{"formula": "N at a subsurface interstitial site of Mo(111)", "case": "the most weakly bound atom of an adsorbed layer of 5.8 N atoms/nm² (3 per cell), with the others left on the surface, most stable site up to 2.15 Å deep", "xc": "rev-vdW-DF2", "signed vertical distance of N above the clean slab's top atoms [Å]": -2.40, "nearest N–Mo separation [Å]": 2.04, "distance from N to its nearest N neighbor in the adlayer [Å]": 3.73, "net charge on nitrogen (Bader partitioning) [e]": -1.41}